Calculated properties

Compound, Space group, Theory, Result
Ba₂NiNbO₆, Fm-3m, r²SCAN+U, C11 194 GPa; C12 112 GPa; C44 98.6 GPa
ZrAu₆Ga, C2/m, r2SCAN meta-GGA, zirconium electric field gradient (Vzz) -2.82 ×10²¹ V/m²; asymmetry parameter of the electric field gradient at Zr 0.92; Zr NQCC (absolute value) 12.0 MHz; highest ν_NQR(Zr) 3.21 MHz; gallium electric field gradient (Vzz) 5.61 ×10²¹ V/m²; asymmetry parameter of the electric field gradient at Ga 0.66
Na₂InCrSe₄, P2/m, r²SCAN shifted to the HSE06 gap, calculated absorption onset energy minus bandgap 0.44 eV; direct absorption edge (α = 10 μm⁻¹) 2.44 eV; coefficient of direct absorption for 589 nm light 1.3 per μm; ideal solar cell efficiency for a 0.5 μm thick absorber with direct absorption only 16.7 %
Ba2FeScO6, Fm-3m, r²SCAN+U, net magnetization 0.0 μ_B/atom